Computed values

Calculations on an N vacancy near the interface of amorphous Al2O3 on amorphous Si3N4 (4.1 Å into the amorphous Si3N4 from interface 2, at a site bonded to 2 Si) with r²SCAN (remark: one site in one model; the same calculation in HSE06 missed its lab check) yield a transition level above valence band of amorphous Si3N4 (+1/0) of 2.05 eV and a transition level above valence band of amorphous Si3N4 (0/-1) of 2.38 eV.
Calculations on V/1H-MoTe2 free-standing monolayer with one Te2 double vacancy, both Te atoms of a column removed (one V atom) with RPBE on r2SCAN+rVV10 geometries (remark: the same calculation in r2SCAN+rVV10 missed its lab check) yield a binding energy (at its deepest site, against the free atom, positive if bound) of 3.75 eV, an energy relative to the free atom (at the transition state for passing through) of -2.88 eV, an energy relative to an adatom on the pristine sheet (at its deepest site) of -2.28 eV and an energy relative to an adatom on the pristine sheet (at the transition state for passing through) of -1.41 eV.